First-principles data

Task: estimate the r2SCAN on HSE06 geometries result for Y on Hf's site next to a vacancy of O in monoclinic HfO2 (P21/c) (charge 0, spin 1/2, on the O site with 3 Hf at a mean 2.08 Å, about C1 symmetry, nucleus: O with 3 Hf at 2.05 to 2.11 Å, 2.11 Å from the atom with the most spin) (remark: the sign means little, as η is near 1).
Answer: ¹⁷O quadrupole coupling constant 1.17 MHz

Task: estimate the r2SCAN on HSE06 geometries result for a defect pair of N incorporated on the O sublattice and Cu in an interstitial position in alpha-quartz SiO2 (charge +2, spin 1, about C1 symmetry, nucleus: O with 2 Si at 1.68 Å and 1 Cu at 1.91 Å, 3.75 Å from the atom with the most spin).
Answer: ¹⁷O quadrupole coupling constant 4.99 MHz and N↑ − N↓ in the atom's Voronoi cell 0.042 electrons